Compound & Symmetry & Functional & Bulk modulus [GPa] \\
\hline
Cd5 Sc4 Zr1 & P4/mmm & HSE06 & 76 \\